DFT (LDA) gives V2Pd3Au3 [Fmmm] (remark: doubtful: it includes the strain energy of another functional's geometry) a formation energy referenced to the Pm-3m phases of VPd3 and VAu3 of -8.217 meV/atom.

HSEsol predicts that V2PdAu5 [I4/mmm] (remark: doubtful: it includes the strain energy of another functional's geometry) has a formation energy referenced to the Pm-3m phases of VPd3 and VAu3 of -11.10 meV/atom.